crystal & space group & system & functional & total magnetization of the cell [μB] & maximum local spin moment [μB] \\
\hline
ScInAl2N4 & C2/m & Pb substituting for Al, 1 in 8 & DFT (r2SCAN) & 1 & 0.190 \\